Calculated properties

According to DFT-PBEsol, LaYbAl2O6 in P-3m1 (remark: 4f levels left out) has a calculated direct band gap of 3.734 eV.

According to PBE+D3, CsCl-type MgAg (at 16 GPa) has a density of states N(E) averaged over approximately EF ± 0.2 eV of 0.248 states/eV per atom and a Fermi-surface average of vF of 14.04 10⁵ m/s.

According to DFT-r2SCAN, ordered MoSe1.5Te0.5 in P3m1, trigonal (+1.5% biaxial strain in the (0001) plane) has an electron effective mass of 0.71 m_e.

At the PET-OMAD-S (machine-learned potential) level, ordered AlAs0.25P0.75 in P-43m, cubic shows a Voigt–Reuss–Hill shear modulus of 40.41 GPa, a modulus of elasticity (Hill average) of 103.5 GPa, a single-crystal elastic constant C11 of 114.4 GPa, a single-crystal elastic constant C12 of 60.58 GPa, a single-crystal elastic constant C44 of 53.06 GPa and a Voigt-Reuss-Hill Poisson ratio ν_VRH of 0.280.

According to MACE-MPA-0 (machine-learned potential), CrFeCo2N4 in Cm, monoclinic (-0.5% biaxial strain in the (001) plane) has an average volume per atom of 9.5 Å^3/atom.

According to PBE+D3(BJ), zinc-blende CdTe in F-43m (+2.4% biaxial strain in the (001) plane, other dimensions held) has a total energy per atom referenced to zero strain of 10.57 meV per atom and a mean biaxial stress (tension positive) of 1.913 GPa.

At the r²SCAN+rVV10 level, a 2D sheet of MnTe (on the lattice of CuTe) shows a total magnetic moment per atom of 1.08 μB per atom.

At the rev-vdW-DF2 level, Sn3C2 in R3m, rhombohedral shows a density of states N(E) averaged over approximately EF ± 0.2 eV of 0.197 states/eV per atom.

According to SevenNet-l3i5 (machine-learned potential), TiFeO3 in Cmcm has a relative energy E_rel (reference: Pnma structure) of 55.90 meV per atom.

According to DFT-HSE06, Al4PAs3 in Amm2 (+1.5% biaxial strain in the (001) plane) has a calculated direct band gap of 1.985 eV.

According to DFT-PBEsol, ordered Rb0.5K0.5NbO3 in Amm2, orthorhombic has a ΔEf of -2.61 eV/atom.

At the PBE0 level, MgGeTe3 in Pm, monoclinic (+1.2% biaxial strain in the (001) plane) shows a calculated direct band gap of 1.639 eV.